Computed values

crystal, symmetry, system, theory, remark, result
ruthenium aluminide (RuAl), "Pm-3m, No. 221", Ca-on-Al substitution, r2SCAN, not checked against measurements, solution energy of Ca relative to bulk Ca and bulk Al 3.79 eV
zinc-blende BP, F-43m, "interstitial Cl, charge +1, no free-carrier scattering", PBEsol (partly with r²SCAN force constants) + T-matrix and Boltzmann transport, "the same calculation in r2SCAN missed its lab check on dopants that give free carriers; from a small supercell, whose images affect the defect strongly", "κ_lat(300 K) at a defect concentration of 1×10¹⁷ cm⁻³ 494 W/m·K; κph (T = 300 K, n_def = 1 × 10¹⁸ cm⁻³) 477 W/m·K; 300 K lattice thermal conductivity at a defect density of 1E19 cm-3 384 W/m·K; kph (300 K, defect conc. 1e20 cm⁻³) 192 W/m·K; κph (T = 300 K, n_def = 1 × 10²¹ cm⁻³) 67.9 W/m·K"
zinc blende boron arsenide, -, "Sb-on-B substitution, most favourable atomic arrangement for each defect charge", HSE06, not checked against measurements, "ε(+1/0) − E_VBM at ΔV/V = -1.5% (hydrostatic) 1.310 eV; ε(+1/0) − E_VBM at ΔV/V = +1.5% (hydrostatic) 1.324 eV; ε(+1/0) − E_VBM at -2% (001) biaxial strain, lowest-energy orientation 1.176 eV; ε(+1/0) − E_VBM at +2% (001) biaxial strain, lowest-energy orientation 1.112 eV; (+1/0) charge transition level above the VBM at -1% strain under uniaxial stress along [110], most favorable defect orientation 1.220 eV; (+1/0) charge transition level above the VBM at +1% strain under uniaxial stress along [110], most favorable defect orientation 1.250 eV"
amorphous Ta54Si36N10 (a-Ta54Si36N10), -, melt-and-quench method, PBEsol, a learned potential made the glass, shortest N–N distance 2.44 Å; shortest d(N–Si) 1.82 Å; shortest d(N–Ta) 2.00 Å; shortest Si–Si distance 2.27 Å; shortest d(Si–Ta) 2.41 Å; shortest Ta–Ta distance 2.64 Å
α-cristobalite SiO2(101) with 4.9 single silanols per nm², -, "reaction O-Si(OEt)3* + H2O2 → O-Si(OEt)2(OOH)* + EtOH (co-reactant's ligand exchange; following O-H* + Si(OEt)4 → O-Si(OEt)3* + EtOH; the grafted Si is bonded to one O of the surface), 1.63 nm² cell", transition-state theory on r²SCAN+rVV10, this method missed its lab check on barriers; a lower path may exist, base-10 logarithm of the forward reaction rate (s⁻¹ per vacant site) for the gaseous reactant at 1 Torr and 100 °C -5.2; base-10 logarithm of the forward reaction rate (s⁻¹ per vacant site) for the gaseous reactant at 1 Torr and 200 °C -3.9; base-10 logarithm of the forward reaction rate (s⁻¹ per vacant site) for the gaseous reactant at 1 Torr and 300 °C -3.0; base-10 logarithm of the forward reaction rate (s⁻¹ per vacant site) for the gaseous reactant at 1 Torr and 400 °C -2.4; log10 of the rate constant (s⁻¹) for reaction from the adsorbed state at 100 °C -3.0; log10 of the rate constant (s⁻¹) for reaction from the adsorbed state at 200 °C 0.2
Ti diffusion along the Σ7 (321)[-111] symmetric tilt grain boundary in fcc Rh, -, -, PBEsol, the same calculation in r2SCAN missed its lab check, substitutional Ti energy relative to the most stable Ti site there 0.00 eV; energy of the Ti–vacancy complex on Rh sites above the most stable Ti configuration there 1.01 eV; relative stability of the Ti interstitial/interstitialcy (energy above the lowest-energy Ti state there) 1.68 eV
CH3CH(CH2)NH2 on the Al-terminated (100) surface of NiAl, -, -, rev-vdW-DF2, this method missed its lab check, "reaction energy to form it from the gases CH4, NH3 and H2 0.30 eV"
"MoSi2 thermal ALD using MoBr4 first, SiHCl3 second and H2 third, on the Mo/Si-terminated tetragonal MoSi2(110) substrate", -, "doses: 10 Pa for 2 s then 100 Pa for 10 s then 100 Pa for 10 s, with 5 s purges", a mean-field microkinetic model on RPBE//rev-vdW-DF2 (worse than guessing on published processes), "this model missed its lab check; growth from the precursor alone may be false; some by-products' volatility is assumed; self-limited growth, off the film's composition; the amount may depend on the film's assumed reach", net growth per cycle (GPC) of Mo at 400 °C 3.6 atoms/nm²; net growth per cycle (GPC) of Si at 400 °C 1.9 atoms/nm²